Calculated properties

1. amorphous SiO2 with 4.1 OH per nm², reaction O-H* + Si2H6 → O-SiH2(SiH3)* + H2 (first ligand exchange), 1.45 nm² cell: transition-state theory on HSE06-D3(BJ)//r²SCAN+rVV10 with a CCSD(T) cluster correction (remark: r2SCAN+rVV10 missed its lab check on barriers; one patch of a glass that a learned potential made) log10 of the first-order rate constant in s⁻¹ for barrier crossing from the adsorbed state at 300 °C -4.7, log10 of the first-order rate constant in s⁻¹ for barrier crossing from the adsorbed state at 400 °C -2.4
2. Hf0.5Zr0.5O2:(Gd,Ta) in the polar Pca2₁ phase, on 3.12% and 3.12% of cation sites respectively, stress-free, one quasi-random Hf15Zr15GdTaO64 cell: r²SCAN+rVV10 cell volume normalized per cation site 33.64 Å³, average anion off-centering along the polar direction, relative to the fluorite sites 0.287 Å
3. ferroelectric orthorhombic hafnium(IV) oxide, substitutional aluminum impurity at the hafnium site (Al_{Hf}), charge +1, spin 1, about C1 symmetry, nucleus: O with 3 Hf at 2.00 to 2.22 Å, 2.67 Å from the atom with the most spin: r²SCAN on HSE06 geometries (remark: a lower, rearranged state exists; the electron may be partly the host's own; in a test radical the isotropic part was over 25% off the all-electron value) isotropic part of the ¹⁷O hyperfine tensor -6.64 MHz, ¹⁷O dipolar hyperfine coupling T (A∥ = a_iso + 2T) -5.50 MHz
4. dimerized Si(100) (2×1) fully covered by OH/H pairs, one per dimer, with the OH groups in line along one side of the row, Cl atom (bonded to Si of the surface) of reacted SiHCl3 (split into Cl2H2OSi (with OH from the slab, with no bond to the surface) and Cl (on Si)), coverage 0.85 per nm²: PBEsol ΔSCF on r²SCAN+rVV10 geometries (remark: not checked against measurements; other products may be lower) Cl 2p3/2 binding energy shift relative to Cl bonded to Si in gas-phase SiHCl3 -3.06 eV